Simulation summary

According to DFT (r2SCAN), Bi2ScAlO6 [P4/mmm] (remark: doubtful) has a harmonic mean of the directional hole effective masses of 1.434 m₀. According to GLLB-SC, germanium carbide [R-3m, no. 166] (under 6 GPa) has a harmonic mean of the directional hole effective masses of 0.822 m₀. According to DFT-PBE, GaN5Y4 [R-3m, no. 166] has a harmonic mean of the directional hole effective masses of 0.497 m₀. At the DFT (LDA) level, GaIn2P3 [Cm, no. 8] ((001)-plane biaxial strain: -1.5%, cell clamped out of plane) shows a harmonic mean of the directional hole effective masses of 0.169 m₀, an E(ε) − E(0) of 6.308 meV atom⁻¹ and a mean in-plane stress σ_∥ (positive = tensile) of -2.946 GPa. According to DFT-PBEsol, GeN4Si2 [Pm, no. 6] ((100) plane strained biaxially by +1%) has a harmonic mean of the directional hole effective masses of 1.122 m₀ and a mean in-plane stress σ_∥ (positive = tensile) of 4.001 GPa. According to DFT (LDA), smithsonite (zinc(II) carbonate) [R-3c, no. 167] ((0001) plane strained biaxially by +1.5%) has a harmonic mean of the directional hole effective masses of 1.663 m₀. At the DFT (r2SCAN) level, S6Ti2Zr [P-3m1, no. 164] shows a harmonic mean of the directional hole effective masses of 0.611 m₀. According to DFT-PBE, AlGaIn4P6 [Cm, no. 8] (uniaxial strain ∥ [100]: +3%, transverse dimensions constant) has a harmonic mean of the directional hole effective masses of 0.125 m₀, an E(ε) − E(0) of 7.023 meV atom⁻¹ and a uniaxial stress (tension positive) of 2.970 GPa.